Computed values

HSE predicts that a phosphorus vacancy defect in zinc-blende indium monophosphide (#216) (charge +2, spin 1/2, about C3v symmetry, nucleus: In with 3 P at 2.51 Å, 4.64 Å from the atom with the most spin) (remark: this charge is never the stable one) has a net unpaired spin inside the atomic Voronoi polyhedron of 0.144 electrons, a PAW-sphere s spin population of the atom of 0.005 electrons, a local p-channel spin population (PAW-sphere projection) of 0.058 electrons and a d-projected spin magnetization within the atom's PAW sphere of 0.003 electrons.